At the r2SCAN meta-GGA level, the (001) facet of Nb5Bi in P42/mmc shows a work function φ of 3.71 eV.